DFT results

PbPo (Fm-3m), (311) surface by r²SCAN+rVV10 -> surface energy 0.44 J/m2
Ag3ZrTe4 (P-43m), (100) surface by r²SCAN -> surface energy 0.29 J/m2